Calculated properties

InGaZnO$_{4}$ in a low-density amorphous state at 4.75 g/cm³, Zn atom (neighbours O at 1.86, 1.93 and 1.96 Å; nearest metal In at 2.98 Å; 3.28 Å from the defect) at interstitial H (charge +1; as a hydroxyl; nearest metals Ga at 2.4 Å, Zn at 2.6 Å, In at 2.7 Å, Ga at 3.2 Å and Zn at 3.3 Å); r²SCAN (remark: such values missed their lab check; a learned potential made the glass; includes a lasting rearrangement of the glass); ⁶⁷Zn C_Q 47.0 MHz; EFG tensor asymmetry 0.51
m-hafnia, lithium–lanthanum defect pair (Li$_{\mathrm{i}}$–La$_{\mathrm{Hf}}$), charge +1, spin 1/2, about C1 symmetry, nucleus: Hf with 7 O at 1.99 to 2.26 Å, 2.23 Å from the atom with the most spin; r²SCAN on HSE06 geometries; net spin within the atom's Voronoi cell -0.012 electrons
gallium phosphide (GaP), silicon–silicon defect pair (SiGa–SiGa), lowest-energy configuration for each charge state; DD-r²SCAN (remark: not checked against measurements); lowest eigenvalue of the elastic dipole tensor in charge state +1, with the Fermi level at the VBM (positive for lattice expansion) -8.1 eV; middle of the three eigenvalues of the elastic dipole P, charge state q = +1, Fermi level pinned at the VBM, P > 0 for expansion -7.4 eV; largest elastic dipole eigenvalue at charge +1, Fermi energy at the valence-band maximum (positive if the lattice expands) 5.8 eV
α-quartz GeO2 (P3121), Si on Ge's site next to Si on Ge's site, charge 0, C1 symmetry, local vibrational mode: the 5th highest of 16; r²SCAN (remark: its lab check passed, but had no case like this; may lie within the host's longitudinal optical band); isotopic shift of the harmonic frequency on replacing both ²⁸Si atoms of the defect with ³⁰Si -6.6 cm-1
a-SiOₓ (x = 1.5, Si$_{44}$O$_{66}$ model), reaction Si-O + H2 → Si-H + H-O of one molecule with one Si-O bond, single site selected for low E$_{TS}$, d(Si–O) = 1.66 Å, θ(Si–O–Si) = 121°, attacked Si bonded to 3 O + 1 Si, leaving O to 2 Si; rev-vdW-DF2 on r²SCAN+rVV10 geometries (remark: barely checked against measurements; the glass is a bond-switching model; probably about 0.2 eV too low, to judge by coupled cluster on molecules); transition-state energy relative to the gas-phase molecule and pristine glass 1.98 eV; activation energy E$_{a}$ from the lowest-energy pre-reaction state at the bond 2.02 eV
amorphous Ga-Zn oxide (Ga:Zn = 1:2), O atom (bonded to 2 Ga and 1 Zn; 2.67 Å from the defect) at interstitial H (charge -1; as a hydroxyl; nearest metals Zn at 2.4 Å, Zn at 2.4 Å, Zn at 2.7 Å, Zn at 2.9 Å and Ga at 3.3 Å); HSE06 on r²SCAN geometries (remark: such values missed their lab check; a learned potential made the glass; metals trap two of the electrons, and in HSE06 such forms are almost never as stable as charge +1; includes a lasting rearrangement of the glass); ¹⁷O quadrupolar coupling constant C_Q 5.84 MHz
a single Zr adatom at a B step (with a triangular microfacet) of Hf(0001); transition-state theory on RPBE with PBEsol's prefactor (remark: the same calculation in r2SCAN+rVV10 missed its lab check on barriers; the program warned about an electronic state; the prefactor is assumed, and may be tenfold off); rate constant k(25 °C) per path for descent of the step by the exchange mechanism 2.6e+10 s⁻¹; rate constant k(100 °C) per path for descent of the step by the exchange mechanism 5.8e+10 s⁻¹
clean InN(0001)-(2×2) surface with In adatoms, neutral Ge atom on In's site, 1.30 nm² simulation cell; RPBE//r²SCAN+rVV10 (remark: r2SCAN+rVV10 missed its lab check; the polar slab has an unscreened field); segregation energy to the adatom position, referenced to the fifth layer (negative if favorable) 0.55 eV; ΔE$_{seg}$, 5th atomic layer → outermost-layer site bearing an adatom (< 0 if favourable) -0.15 eV; ΔE$_{seg}$, 5th atomic layer → threefold outermost-layer site (< 0 if favourable) 0.32 eV; energy of segregation to atomic layer 3 from atomic layer 5 (negative values favor segregation) -0.18 eV
θ-aluminum oxide (C2/m, No. 12), hydrogen at an interstitial site (H$_{\mathrm{i}}$), charge -1, Cs symmetry, local vibrational mode: the 2nd highest of 3; r²SCAN; harmonic wavenumber ν̃ 1808 cm-1; harmonic frequency with the defect's H replaced by D 1298 cm-1
C (Fd-3m), Y on C's site, net spin 1 μB at charge +2 and 0 μB at charge +1; HSE (remark: may be a broken-symmetry spin state; the spin is unsure; the carrier changes its orbital on the way; such barriers missed their lab check, and real ones can be far lower); hole capture barrier from Marcus theory (initial charge state +1) 0.01 eV
oxidative attack of HO$_{2}$⁻ on the Si–Si bond of the Si(SiH$_{3}$)(OH)$_{2}$–SiH$_{3}$ cluster model of Si in water, 1 extra explicit H2O, 1 M etchant, multistep oxidation; LC-ωPBE-D3(BJ)/SMD//B3LYP-D4 (remark: this method missed its lab check; with so few waters the separated reactants lie too high, so the etchant seems too reactive); Gibbs free energy of association of the separated reactants into the reactant complex at 25 °C -6.7 kJ mol⁻¹; ΔG of the adduct intermediate with respect to the separate reactants at 25 °C 1.3 kJ mol⁻¹; relative Gibbs energy of TS2 at 25 °C (forming Si-O, breaking Si-Si and O-O, transferring H, separated reactants = 0) 32.0 kJ mol⁻¹; G$_{rel}$ of the product complex (25 °C, reference: infinitely separated reactants) -541.9 kJ mol⁻¹
Zn$_{2}$SnO$_{4}$ (P$_{4122}$) doped with Mo on 3.12% of the Zn sites (7.7×10²⁰ cm⁻³), dopants: neutral and periodic, site neighbors: 6 O, lattice: undoped r2SCAN, SOC: off; LAK on r²SCAN geometries (remark: not checked against measurements); carrier group velocity at the Fermi surface divided by that of the pristine host band, corrected for the array's zone folding 0.98; Bloch spectral weight of the unfolded band at the Fermi level E$_{F}$ 99 %; Mo-derived fraction of the band at the Fermi level E$_{F}$ 0.6 %; projected weight of the undoped band on the atom to be replaced, at the Fermi surface 0.6 %
gaseous SiMe2(OSiMe3), name: dimethyl(trimethylsiloxo)silicon; binary-encounter-Bethe (BEB) theory on G0W0 levels//ωB97X-D3(BJ) (remark: not checked against measurements); total electron-impact ionization cross section at 8 eV 0.0870 Å²; total electron-impact ionization cross section at 10 eV 0.412 Å²; total electron-impact ionization cross section at 12 eV 1.11 Å²; total electron-impact ionization cross section at 15 eV 3.34 Å²; total electron-impact ionization cross section at 20 eV 9.20 Å²; total electron-impact ionization cross section at 30 eV 17.2 Å²
cubic aluminum phosphide, boron at an interstitial site (B$_{\mathrm{i}}$), +1 charge state, 1 × 10²⁰ defects per cm³, excluding phonon scattering by free carriers; HSE06 (partly with r²SCAN force constants) + T-matrix and Boltzmann transport (remark: the same calculation in r2SCAN missed its lab check on dopants that give free carriers; the defect's scattering is probably a little low; from a small supercell, whose images affect the defect strongly); LTC at room temperature with a 20 nm boundary MFP 10.5 W/(m·K); LTC at room temperature with a 100 nm boundary MFP 20.2 W/(m·K); LTC at room temperature with a 1000 nm boundary MFP 32.4 W/(m·K)
V_N defect in the interface region of Si$_{3}$N$_{4}$ on GaN(1-100), z = 2.5 Å into a-Si$_{3}$N$_{4}$ (z = 0 at interface 2), bonding neighbors: 3 Si; HSE (remark: one site in one model; not converged with the cell's size; this method missed its lab check); energy of the +3/+1 transition level relative to the valence-band edge of GaN 1.15 eV; (+3/+1) charge transition level below the CBM of GaN 2.06 eV; thermodynamic transition level ε(+3/+1) relative to the valence band maximum of amorphous Si$_{3}$N$_{4}$ 0.18 eV; energy from the +3/+1 transition level up to the amorphous Si$_{3}$N$_{4}$ CBM 4.26 eV
gallium arsenide (GaAs), hydrogen–magnesium defect pair (H$_{\mathrm{i}}$–Mg$_{\mathrm{Ga}}$), charge -1, spin 1/2, about Cs symmetry, nucleus: Ga with 4 As at 2.44 to 2.46 Å, 7.95 Å from the atom with the most spin; HSE (remark: this charge is never the stable one; not fully relaxed); net spin within the atom's Voronoi cell 0.030 electrons; local s-channel spin population (PAW-sphere projection) 0.011 electrons; atomic p spin population ρ$_{p}$ (PAW sphere) 0.011 electrons; d-orbital spin population in the atom's PAW sphere 0.003 electrons
silicon (Si), sulfur–sulfur defect pair (SSi–SSi), M$_{tot}$ = 0 μ_B at q = +2, M$_{tot}$ = 1 μ_B at q = +1; DD-r²SCAN; charge-state transition level (2+/+) referenced to the VBM 0.72 eV; charge-state transition level (2+/+) under the CBM 0.43 eV
Ta$_{4}$N$_{5}$ (I4/m, No. 87), beryllium dopant on a tantalum site (BeTa), rich limits from the elemental reference phases or the onset of spontaneous vacancy formation, neglecting secondary compound phases; RPBE on r²SCAN geometries (remark: not checked against measurements); solution energy of Be under Ta-rich conditions, relative to bulk Be 1.18 eV; solution energy of Be under N-rich conditions, relative to bulk Be -0.59 eV
gas-phase activation of PH$_{3}$ by Rh(Me-amd)(CO) to give the oxidative addition product RhH(Me-amd)(PH$_{2}$)(CO), Me-amd: N,N'-dimethylacetamidinate; PBE0-D3(BJ)//ωB97X-D3(BJ) (remark: the same calculation in ωB97M-V missed its lab check on transition metals' reaction enthalpies; the bond is only partly broken in the product); enthalpy of reaction at 298 K -136.8 kJ mol⁻¹
CH$_{2}$CNH* → CH$_{2}$CN* + H* on Al/Cu-terminated η2-CuAl(001) (axes b < c < a); r²SCAN+rVV10//rev-vdW-DF2 (remark: the same calculation in rev-vdW-DF2 missed its lab check); activation energy from the adsorbed reactant 1.66 eV; E$_{TS}$ relative to the gas-phase reactant -1.25 eV
clean β-Si$_{3}$N$_{4}$(10-10) slab, surface Si atom (bonded to 4 N; 0.6 Å below the adsorbate-free surface's top heavy atom; one of 3 alike) beside intact adsorbed SiMe3(NMe2), θ = 0.76 nm⁻²; HSE06 ΔSCF on r²SCAN+rVV10 geometries (remark: its lab check passed, but had no case like this; a bond of the surface opens); Si 2p3/2 binding energy (referenced to the vacuum level of the adsorbate-free surface, calibrated to one measured line) 108.32 eV; Si 2p3/2 chemical shift referenced to the substrate's own Si 2p3/2 line 0.88 eV
niobium disilicide (NbSi$_{2}$) (P6$_{2}$22, No. 180), beryllium impurity atoms dissolved, rich limits from the elemental reference phases or the onset of spontaneous vacancy formation, neglecting secondary compound phases; r²SCAN (remark: not checked against measurements); equilibrium activation energy for diffusion by the interstitial mechanism, relative to its most stable site (Nb-rich limit) 3.02 eV; equilibrium activation energy for diffusion by the interstitial mechanism, relative to its most stable site (Si-rich limit) 2.22 eV
gas-phase ligand exchange between Al(CH$_{3}$)$_{2}$Cl and SiH(CH$_{3}$)$_{3}$ to form AlH(CH$_{3}$)Cl and Si(CH$_{3}$)$_{4}$; ωB97X-D3(BJ); newly formed Al–H bond distance in product 1 1.58 Å; Mayer bond order between the newly bonded Al and H atoms in the first product 0.95; Hirshfeld partial charge on the Al atom of the first product 0.55 e; length of the newly formed Si–C bond in the second product 1.88 Å; Mayer bond order (MBO) of the newly formed Si–C bond in the second product 1.12; Hirshfeld (stockholder) charge on the second product's Si atom 0.39 e
a C dangling bond (backed by three Si) with added O near the interface of SiO2 on the polar faces of 4H-SiC, 0.9 Å into the 4H-SiC from interface 2, the C face, (000-1), of 4H-SiC against SiO2; r²SCAN (remark: one site in one model; a lower structure may be missing; the same calculation in HSE06 missed its lab check); E$_{t}$ − E$_{v}$ (+1/0), 4H-SiC 0.24 eV
gaseous Ir(acac)(cod), name: (acetylacetonato)(1,5-cyclooctadiene)iridium; binary-encounter-Bethe (BEB) theory on G0W0 levels//ωB97X-D3(BJ) (remark: not checked against measurements); Maxwellian-averaged ionization rate coefficient at an electron temperature of 2 eV 2.5e-15 m³/s; Maxwellian-averaged ionization rate coefficient at an electron temperature of 3 eV 1.5e-14 m³/s; Maxwellian-averaged ionization rate coefficient at an electron temperature of 5 eV 7.8e-14 m³/s; Maxwellian-averaged ionization rate coefficient at an electron temperature of 10 eV 3.6e-13 m³/s
2H-molybdenum disulphide, hydrogen–selenium defect pair (H$_{\mathrm{i}}$–Se$_{\mathrm{S}}$), 2H polytype, at the measured lattice, charge -1, Cs symmetry, local vibrational mode: the 3rd highest of 3, a bend or wag of H across its bond to S; r²SCAN; Δω$_{harm}$ (³²S → ³⁴S, one S at 1.44 Å from the defect H atom) -0.4 cm-1
polar Pca2₁ HfO$_{2}$ with cation-site fractions of 6.25% Ba and 12.5% Nb, stress-free, one Hf$_{26}$Nb$_{4}$Ba$_{2}$O$_{64}$ SQS, homogeneous ferroelectric reversal, oxygen shifting across the cation planes via the Pbcm phase; LDA (remark: not checked against measurements); transition-state energy for polarization switching, relative to the initial polar state 92.8 meV per formula unit; energy of the switched state referenced to the as-built state, dopants staying on the same sites 2.5 meV per formula unit; P$_{s}$ = ΔP/2 along the c axis 62.9 μC/cm2
amorphous multicomponent oxide with In, Ga and Zn cations in a mole ratio of 3:1:1, Zn atom (neighbours O at 1.96, 2.01 and 2.03 Å; H at 1.68 Å; nearest metal In at 3.09 Å; 1.68 Å from the defect) at an O vacancy holding one H (charge -1; as H on metal; the missing O was bonded to 2 In and 2 Zn; nearest metals Zn at 1.9 Å, In at 2.2 Å, In at 2.3 Å, Zn at 2.3 Å and Zn at 3.0 Å); r²SCAN ΔSCF (remark: not checked against measurements; a learned potential made the glass; it may ionize in a larger cell; metals trap two of the electrons, and in HSE06 such forms are almost never as stable as charge +1; without the cell's charged background, about 0.2 eV higher per unit of positive charge); Zn 2p XPS binding energy shift vs. the mean over Zn atoms in the defect-free film -0.05 eV
quartz (silica) (P3$_{2}$21, No. 154), sulfur–magnesium defect pair (SO–MgSi), charge +1, spin 1/2, about C1 symmetry, nucleus: O with 1 Si at 1.57 Å and 1 Mg at 1.84 Å, 3.06 Å from the atom with the most spin; PBEsol on HSE06 geometries (remark: this charge is never the stable one); isotropic ¹⁷O HFCC -4.71 MHz; ¹⁷O anisotropic HFCC A$_{aniso}$ (A∥ = A$_{iso}$ + 2A_aniso) -1.94 MHz; ¹⁷O quadrupole coupling constant -2.37 MHz; net spin within the atom's Voronoi cell 0.014 electrons
monoclinic zirconium dioxide, magnesium–chlorine defect pair (MgZr–ClO), charge 0, spin 1/2, on the O site with 3 Zr at a mean 2.09 Å, about C1 symmetry, nucleus: Zr with 7 O at 2.05 to 2.33 Å, 2.15 Å from the atom with the most spin; HSE (remark: this charge is never the stable one; the isotropic part is numerically unsure by about 3 MHz; the isotropic part lacks core polarization); isotropic ⁹¹Zr HFCC 10.7 MHz
amorphous multicomponent oxide with In, Ga and Zn cations in a mole ratio of 1:2:1, O atom (bonded to 1 In, 1 Ga and 1 Zn at 1.81 to 2.14 Å), pristine, quenched model 7; r²SCAN (remark: such values missed their lab check; a learned potential made the glass); ¹⁷O quadrupolar coupling constant C_Q 5.37 MHz; EFG tensor asymmetry 0.14
reaction Rh(acac)(CO)2* → Rh(acac)(CO)* + CO* on Rh(111) precovered with 3.8 CO per nm², 1.57 nm² cell, acac: acetylacetonate; RPBE//rev-vdW-DF2; activation energy from the adsorbed reactant 0.19 eV; E$_{TS}$ relative to the gas-phase reactant -0.37 eV; change in transition-state energy from the clean surface, with both energies relative to the gas 0.07 eV